First-principles data

Q: What does PBEsol give for lanthanum cadmium mercury silicide (LaCd$_{2}$HgSi) (I4mm)?
A: The formation energy is -0.40 eV per atom.

Task: estimate the r2SCAN+SOC result for ordered ZnS$_{0.75}$Te$_{0.25}$ (R3m).
Answer: formation energy -0.82 eV per atom

Experiment gives Au2Al (γ) a formation enthalpy of -0.3617 eV/atom.
Q: What does MS-PBEl give for intermetallic Au$_{2}$Al (I4/mcm) (remark: doubtful: it includes the strain energy of another functional's geometry)?
A: The formation energy is -0.34 eV per atom.

Task: estimate the HSE06 result for vanadium iron oxide (V$_{3}$FeO$_{6}$) (R3).
Answer: formation energy -2.49 eV per atom

Q: What does r2SCAN give for Cd$_{5}$PbS$_{4}$Se$_{2}$ (P3m1)?
A: The formation energy is -0.73 eV per atom.

Task: estimate the PET-MAD-S 1.6 (machine-learned potential) result for Cd4SSe2Te (P4mm).
Answer: formation energy -0.59 eV per atom

Task: estimate the r2SCAN+D3(BJ)-ATM result for BaGa2Se2Te2 (Cccm) (remark: doubtful: it includes the strain energy of another functional's geometry).
Answer: formation energy -1.09 eV per atom

Task: estimate the r2SCAN+SOC result for rubidium lithium iridium iodide (Rb$_{2}$LiIrI$_{6}$) (P$\bar{3}$m1).
Answer: formation energy -1.15 eV per atom